Calculated properties

| formula | case | method | remark | result |
|---|---|---|---|---|
| methylated amorphous SiO₂ with 2.8 Si-CH₃/nm² and 1.4 OH/nm² (model of SiOCH) | reaction OH* + Hthd → thd* + H2O (Hthd = 2,2,6,6-tetramethyl-3,5-heptanedione (enol)), 1.45 nm² supercell, gas pressure 10 Pa | transition-state theory on rev-vdW-DF2//r2SCAN+rVV10 | this method missed its lab check on sticking probabilities; a higher saddle may lie on the way; one patch of a glass that a learned potential made; the slab may have a lower form | Arrhenius activation energy of the reaction from the adsorbed state at 250 °C 1.96 eV; log10(k/s⁻¹) from the adsorbed state at 250 °C -7.1; log10 of the reactive uptake coefficient at 250 °C -17.3 |
| amorphous Si3N4 with 4.3 NH2 and 4.3 NH per nm² | reaction N-H* + SiH3(nBu) → N-SiH2(nBu)* + H2 (SiH3(nBu) = butylsilane), 1.16 nm² cell, gas at 10 Pa | transition-state theory on optB88-vdW//r2SCAN+rVV10 | r2SCAN+rVV10 missed its lab check on sticking probabilities; its edge-sharing tetrahedra may be unusually reactive; one patch of a glass that a learned potential made; the slab has a lower form | Arrhenius activation energy of the reaction from the adsorbed state at 250 °C 1.46 eV; log10(k/s⁻¹) from the adsorbed state at 250 °C -2.5; log10(k_rev/s⁻¹) at 250 °C -7.9; log10 of the reactive uptake coefficient at 250 °C -13.1 |